Calculated properties

interstitial H atom close to the interface of amorphous Al₂O₃ with single-layer WSe₂, 4.8 Å into the amorphous Al2O3 from interface 1, bonded to 1 O at charge +1, bonded to 2 Al at charge -1, Fermi level at the VBM of monolayer WSe2, against H2 molecules | r²SCAN+rVV10 (remark: one site in one model; not checked against measurements) | formation energy of the defect with charge q = +1: -0.47 eV
amorphous HfO2 on amorphous InGa3Zn2O8, O atom (bonded to 3 Hf at 2.00 to 2.14 Å; 2.7 Å from the defect's centre; 5.0 Å into the amorphous HfO2 from the interface) at interstitial H (charge +1; 5.7 Å into the amorphous HfO2 from the interface) in a stack | HSE06 ΔSCF (remark: atoms' shifts narrowly missed their lab check; one small model of the interface; includes a wider rearrangement of the stack) | ΔEB(O 1s) relative to the same atom in the defect-free system: 0.41 eV
tetragonal HfSiO₄ (space group I4₁/amd, no. 141), F–B complex (F_{O}–B_{Si}), charge +1, spin 1/2, about Cs symmetry, nucleus: O with 1 Si at 1.63 Å and 2 Hf at 2.09 to 2.34 Å, 2.85 Å from the atom with the most spin, mean of 2 alike | PBEsol on HSE06 geometries (remark: the sign means little, as η is near 1) | electric quadrupole interaction constant eQV_zz/h of O-17: 2.44 MHz
CuAl2 (space group I4/mcm), Sb on Al's site | RPBE on r²SCAN geometries (remark: not checked against measurements) | solution energy of Sb relative to bulk Sb and bulk Al: 0.71 eV
InN(0001) 2×2 (N adatoms, H-covered), reaction CH3(g) + H* → CH4(g) (abstraction by a radical) at a surface N adatom, 1.30 nm² simulation cell | transition-state theory on HSE06-D3(BJ)//r²SCAN+rVV10 (remark: r2SCAN+rVV10 missed its lab check on barriers; a higher saddle may lie on the way; an electron probably moves on adsorption; the barrier may be largely the molecule's release from another site; the surface has already gained unpaired spins) | log10 of the rate constant in s⁻¹ from the adsorbed state at 400 °C: 4.5 | log10 of the rate constant in s⁻¹ from the adsorbed state at 550 °C: 6.2 | log10 of the rate constant in s⁻¹ from the adsorbed state at 700 °C: 7.3
MFM capacitor at V = 0 (film: Pca21 Hf₀.₅Zr₀.₅O₂ (001), both electrodes: W (110)), 8 cation planes thick, ordered alloy, bcc W strained to fit the film, abrupt single-domain model, polarization counted from cubic fluorite, with La in place of all the outermost cations and 1/2 O removed for each outermost cation at its top interface, at the bottom electrode | PBEsol with a finer k-mesh on r²SCAN+rVV10 geometries (remark: the same calculation in r2SCAN+rVV10 missed its lab check; includes any change in the interface's bonding) | ΔφBn on switching P from pointing toward the electrode to pointing away from it: -0.42 eV
fluorinated monoclinic HfO₂(-111) surface at a F coverage of 18.3 nm⁻², ligand transfer F* + SiF2Cl2 → Cl* + SiF3Cl, which hands Cl to a top Hf atom (originally bonded to 5 F and 3 O), in-plane supercell area: 1.31 nm2 | HSE06-D3(BJ)//r²SCAN+rVV10 (remark: r2SCAN+rVV10 missed its lab check on barriers; other bonds change too; the barrier may be largely the molecule's release from another site; the product has a lower form; the starting site has a lower form; the surface is metastable, as it has a lower form) | Ea,overall (largest rise from any state to a later one, incl. desorption): 1.20 eV
pristine Cu₂O (111) facet, surface Cu atom (bonded to 2 O; 0.7 Å below the adsorbate-free surface's top heavy atom) beside reacted SiHMe3 (split into C3H9Si (on O) and OH (with O from the slab, with no bond to the surface)), surface concentration Γ = 0.81 nm⁻² | r²SCAN ΔSCF on r²SCAN+rVV10 geometries (remark: its lab check passed, but had no case like this; another termination may be more stable; the surface is metastable, as it has a lower form; includes a rearrangement of the slab; other products may be lower; less sure for a transition metal in a compound) | Cu 2p3/2 BE shift from the substrate signal: 0.33 eV | initial-state contribution to the substrate-referenced copper 2p3/2 binding-energy shift: 0.08 eV | final-state component of the Cu 2p3/2 CLS (referenced to the substrate line): 0.25 eV
protonolysis reaction NbHCl₄(g) + H₂(g) → NbH₂Cl₃(g) + HCl(g) | CCSD(T)//ωB97X-D3(BJ) (remark: the same calculation in ωB97M-V missed its lab check on activation energies; its basis overbinds saddles with such heavy atoms, so the barrier is probably too low) | activation enthalpy ΔH‡ at 298 K for the singlet pathway from isolated reactants: 124.4 kJ/mol
In-Ga-Zn oxide (amorphous, 1:4:1 metal atomic ratio), O atom (bonded to 2 Ga and 1 Zn; 3.07 Å from the defect) at interstitial H (charge -1; as a hydroxyl; nearest metals Zn at 2.3 Å, Ga at 2.3 Å, In at 2.5 Å, Ga at 2.8 Å and Ga at 3.0 Å) | LAK on r²SCAN geometries (remark: such values missed their lab check; a learned potential made the glass; metals trap two of the electrons, and in HSE06 such forms are almost never as stable as charge +1) | NQCC C_Q for ¹⁷O: 5.82 MHz
protonolysis reaction Ta(CH₃)₂Cl₂I(g) + HI(g) → Ta(CH₃)Cl₂I₂(g) + CH₄(g) | ωB97M-V//ωB97X-D3(BJ) (remark: this method missed its lab check on activation energies) | activation enthalpy ΔH‡ at 298 K for the singlet pathway from isolated reactants: 41.4 kJ/mol
HCOOH* → CHOH* + O*, Ru(10-15), 2.4 Me-amd nm⁻² precoverage, 1.69 nm² cell, Me-amd: N,N'-dimethylacetamidinate | rev-vdW-DF2 (remark: this method missed its lab check on clean surfaces' barriers) | activation barrier relative to the adsorbed reactant: 0.60 eV | Ea,rev (from separately adsorbed products): 1.36 eV
SiH₂Cl₂* dissociation to SiH₂Cl* + Cl* on the (112) face of Si-terminated tetragonal WSi₂ carrying 4.8 CH₃ per nm², periodic surface cell of 1.24 square nanometres | harmonic transition-state theory on r²SCAN+rVV10//rev-vdW-DF2 (remark: the same calculation in rev-vdW-DF2 missed its lab check on clean surfaces' barriers; the surface itself rearranges; the layer rearranges into a higher form than its reference, and a lower one may exist; the barrier may be too high, as the path starts above the reactants' lowest state) | log10 of the reverse rate constant in s⁻¹ at 300 °C, per site at unit coverages: 1.4
SiH3SiH2SiH2 adsorbed on Si-terminated NbSi2(10-12) precovered with 7.8 CH3O per nm², 1.53 nm² cell | rev-vdW-DF2 (remark: the surface itself rearranges; the layer rearranges into a higher form than its reference, and a lower one may exist) | d(Si_ads–Nb_surf), shortest: 2.60 Å | shortest bond between an Si atom of the adsorbate and an Si atom of the surface: 2.70 Å | d(H_ads–Si_surf), shortest: 1.80 Å | d(H_ads–Nb_surf), shortest: 1.89 Å | longest Si-H bond length in the adsorbate: 1.76 Å | d_max(Si-Si) within the adsorbate: 2.39 Å
Pt(111), with a quarter layer of O in fcc hollows (2×2), reaction Pt(MeCp)Me3 → C9H15Pt* + H* (dissociative adsorption), 1.07 nm² cell | RPBE//r²SCAN+rVV10 (remark: not checked against measurements; its electronic state is in doubt) | precursor-state adsorption energy before reaction (negative = bound): 0.40 eV | reaction energy from separated reactants to product: 0.92 eV | energy of reaction from isolated reactants to product, at the best site identified: 0.13 eV
Si-Si bond oxidation by H₂O₂ in water (silicon cluster model SiH(SiH₃)₂-SiH₃), 4 additional explicit water molecules, 1 M etchant, stepwise oxidation | ωB97M-V/SMD//B3LYP-D4 (remark: this method missed its lab check) | activation free energy at 25 °C (largest rise from the reactants or any earlier minimum): 134.9 kJ/mol | base-10 logarithm of the per-bond Eyring rate in s⁻¹ at 25 °C and an etchant concentration of 1 mol L⁻¹: -10.8 | log10 of the dilute-limit bimolecular TST rate constant per bond in M⁻¹ s⁻¹ at 25 °C: -10.8
amorphous In-Zn oxide (In:Zn = 5:1), Zn atom (bonded to 5 O at 2.01 to 2.35 Å), defect-free, quenched sample 4 | r²SCAN with semicore states (remark: such values missed their lab check; a learned potential made the glass) | zinc-67 quadrupolar coupling C_Q: 29.6 MHz
In-Ga-Zn oxide (amorphous, 1:2:1 metal atomic ratio), O atom (bonded to 1 In and 2 Ga; 2.71 Å from the defect) at an O vacancy holding one H (charge -1; as H on metal; the missing O was bonded to 1 In and 2 Ga; nearest metals Ga at 1.7 Å, Ga at 2.1 Å, Ga at 2.5 Å, In at 3.2 Å and In at 3.4 Å) | HSE06 on r²SCAN geometries (remark: such values missed their lab check; a learned potential made the glass; metals trap two of the electrons, and in HSE06 such forms are almost never as stable as charge +1; includes a lasting rearrangement of the glass) | NQCC C_Q for ¹⁷O: 5.86 MHz
amorphous In2O3, H atom (neighbours In at 1.90 Å (which has 4 O), In at 2.04 Å (5 O); nearest O at 2.57 and 2.64 Å) at interstitial H (charge -1; as H on metal; nearest metals In at 1.9 Å, In at 2.0 Å, In at 2.8 Å, In at 3.0 Å and In at 3.3 Å) | DFT-r2SCAN (remark: such values missed their lab check, which had only other elements; a learned potential made the glass; usually not the lowest form at this charge) | ²H quadrupolar coupling constant (C_Q): 0.055 MHz | electric field gradient asymmetry parameter: 0.14
amorphous indium zinc oxide with an atomic In:Zn ratio of 1:3, O atom (bonded to 4 Zn; 3.22 Å from the defect) at interstitial H (charge +1; as a hydroxyl; nearest metals Zn at 2.4 Å, Zn at 2.5 Å, Zn at 2.7 Å, In at 2.8 Å and Zn at 3.0 Å) | DFT-r2SCAN (remark: such values missed their lab check; a learned potential made the glass) | NQCC C_Q for ¹⁷O: -2.12 MHz | electric field gradient asymmetry parameter: 0.88
free-standing (001) slab of polar orthorhombic (Pca21) ZrO₂ with 12 cation layers, polar axis: c, supercell: 1×2, negative-to-positive face transfer: 1 O²⁻ per 53 Å² | r²SCAN+rVV10 (remark: not checked against measurements) | surface stress component parallel to the 5.06 Å lattice vector (positive = tensile): 0.36 N/m | in-plane surface stress normal to the 5.06 Å lattice vector (positive = tensile): 1.87 N/m | magnitude of the shear component of the surface stress along the 5.06 Å axis: 1.41 N/m
amorphous gallium zinc oxide with an atomic Ga:Zn ratio of 5:1, Ga atom (bonded to 4 O; 2.39 Å from the defect) at interstitial H (charge +1; as a hydroxyl; nearest metals Ga at 2.4 Å, Zn at 2.6 Å, Ga at 2.6 Å, Zn at 3.1 Å and Ga at 3.1 Å) | HSE06 on r²SCAN geometries (remark: such values missed their lab check; a learned potential made the glass; includes a lasting rearrangement of the glass) | NQCC C_Q for Ga-71: 28.5 MHz
H/Si(110) (H-capped everywhere but the reacting site), band of the antisymmetric Si-H stretch of SiH3 bonded to Si (one mode per cell) at the reacting site after the step Si2H6(g) → SiH3* + SiH3* (at two bonded surface atoms (bare Si and bare Ge)), slab model with a cell area of 1.3 nm² | rev-vdW-DF2 (remark: the product may have lower forms) | harmonic frequency: 2130 1/cm
SiH2 adsorbed on Ir(100) | rev-vdW-DF2 | d(Si_ads–Ir_surf), shortest: 2.39 Å | d(Si–H) in the adsorbate: 1.50 Å